DFT results

Compound & Space group & Method & ΔH$_{f}$ [eV/atom] \\
\hline
Ga$_{5}$N$_{2}$Sb$_{3}$ & C2, #5 & DFT-PBEsol & -0.07 \\